DFT results

When antipolar o-HfO2 (Pbca) with Si substituted at 6.25% of the cation sites (film constrained in plane to the (001) net of the polar phase, biaxially strained by +2%, own lowest-energy orientation, alloy modeled by one Hf30Si2O64 SQS) is calculated with HSE06 on r2SCAN+rVV10 geometries (remark: not checked against measurements), the excess energy over the monoclinic thin film is 123.9 meV per formula unit.

When antipolar o-ZrO2 (Pbca) with Si substituted at 6.25% of the cation sites (film constrained in plane to the (001) net of the polar phase, biaxially strained by 0%, own lowest-energy orientation, alloy modeled by one Zr30Si2O64 SQS) is calculated with r2SCAN (remark: not checked against measurements), the excess energy over the monoclinic thin film is 56.5 meV per formula unit.